Simulation summary

F1 H3 Na4 in #221, +0.5% strain applied along the [110] axis
functional: PBEsol
computed smallest direct gap: 4.555 eV